DFT results

Within r2SCAN, tin-119 Mössbauer spectra of Rh5SnGe in P4/mmm is found to have a tin isomer shift referenced to SnO2 or CaSnO3 of 1.30 mm/s, a quadrupole splitting (QS) at the Sn site of 0.20 mm/s, an electric field gradient Vzz at Sn of -2.45 ×10²¹ V/m² and a Sn-site field-gradient asymmetry parameter of 0.00.

Y2Mg2Ni15 in R-3m was studied in r2SCAN, where its average volume of yttrium atoms by Bader partitioning equals 14.2 Å³, its average volume of magnesium atoms by Bader partitioning equals 5.3 Å³ and its average volume of nickel atoms by Bader partitioning equals 13.6 Å³.

Within r2SCAN+U, BaInMoF6 in P-3 is found to have a mean atomic volume of 17.7 Å^3/atom.

Within r2SCAN, MgPd8Te2 in C2/m is found to have a C11 of 99.6 GPa, a C12 of 87.1 GPa, a C13 of 88.9 GPa, a C22 of 160 GPa, a C23 of 121 GPa and a C33 of 218 GPa.